r2SCAN run on Zr9Sn3C8 (R-3m), (0001) surface finished: adsorption energy of whole O2 in r2SCAN = -1.19 eV